Computed values

According to DFT (r2SCAN), Si-site Ni impurity at the Lomer edge dislocation with C core in SiC (silicon carbide) (F-43m, #216) (Burgers vector 1/2⟨110⟩, line along ⟨110⟩, glide plane (001), core structure: 5/7 ring, one defect per 12.3 Å of line) (remark: the crystal between the cell's cores is strongly sheared) has a shortest interatomic distance to Ni at the core in charge state -1 of 2.04 Å, a net atomic charge of Ni at the dislocation core from Löwdin population analysis, charge state -1 of 1.10 e, a Hirshfeld μ(Ni), core site, charge state -1 of 1.65 Bohr magnetons, a distance from the dislocation core center to the most stable site, q = -1 of 3.1 Å and an excess Voronoi volume of its most stable site in the clean dislocation core, for charge state -1 of 19.8 %.